Computed values

DFT (r2SCAN) gives YHg (110) (Pm-3m, No. 221) (15.6 Å film) a specific surface energy of 1.01 J m⁻².

HSEsol predicts that the (11-20) surface of Ga3SbAs2 (P3m1) (10.4 Å film) has a calculated E_g of 1.24 eV.

r2SCAN+D3(BJ) predicts that a two-dimensional structure of ordered SnS0.5Se1.5 (P21/m, No. 11) (2 layers) has a harmonic mean of the directional hole effective masses of 0.382 m_0.

DFT-PBE gives SrSc2HfGe2 (100) (I4mm, No. 107) (6.3 Å film) a specific surface energy of 0.98 J m⁻².

DFT-PBE predicts that a (111) film of NbCd3 (about 12 Å thick, with Pb for the outermost Cd) has a density of states within about 0.2 eV of the Fermi energy of 0.621 states/eV per atom.

MACE-MPA-0 (machine-learned potential) predicts that a neutral W-on-Ta antisite in TaWN2 (Imm2) (32-atom cell, from the pure elements) has a defect formation enthalpy ΔH_f of 1.81 eV.

optB86b-vdW gives ordered WSi1.5Ge0.5 (010) (Amm2, No. 38) (4.6 Å film) a WF of 4.76 eV.

DFT-PBEsol gives Si2CGe (110) (Pmn21, No. 31) (9.2 Å film) a WF of 4.35 eV.

MACE-MPA-0 (machine-learned potential) gives V_Te (q = 0) (site 1 of 2) in In2GaTe3 (Immm, No. 71) (30-atom cell, from the pure elements) a defect formation enthalpy ΔH_f of 1.14 eV.

DFT-PBE gives AlSb (110) (F-43m, No. 216) (19.8 Å film) a mean nearest-neighbour (NN) spacing of 2.689 Å, an extent of the slab's atomic coordinates along the surface normal of 18.16 Å and a min. internuclear distance of 2.665 Å.

MACE-MPA-0 (machine-learned potential) gives ZrTi3Cr2N6 (P2/m, No. 10) a modulus of rigidity (Hill average) of 109.6 GPa, a Hill-averaged Young's modulus of 283.6 GPa and a Voigt-Reuss-Hill Poisson ratio ν_VRH of 0.293.

HSE06@PBE predicts that ordered Na2S0.5Se0.5 (101) (P4/mmm, No. 123) (11.5 Å film) has an E_vac − E_VBM of 4.67 eV.